HSE06 gives InGaSe2 [P1] (remark: doubtful: it includes the strain energy of another functional's geometry) an energy of mixing from InSe and GaSe in the C2/m structure of 22.48 meV/atom.